SevenNet-l3i5 (machine-learned potential) run on TlNbO4 (Pnc2, orthorhombic) finished: lowest zone-centre optic mode frequency (negative when imaginary) = 77.76 cm⁻¹
DFT-LDA run on Ti2AlC MAX phase (P63/mmc) finished: V/N = 13.3 Å³ per atom